DFT results

When rhombohedral ordered InP₀.₅Sb₀.₅ (R3m) is calculated with PBE+D3 (remark: doubtful), the density of states N(E) averaged over approximately EF ± 0.2 eV is 0.045 states/eV per atom.